Simulation summary

crystal	space group	functional	remark	energy of mixing from MnFeP and MnFeSb in the P-62m structure [meV/atom]
Mn3Fe3SbP2	P-6	DFT-LDA	doubtful: it includes the strain energy of another functional's geometry	-46.13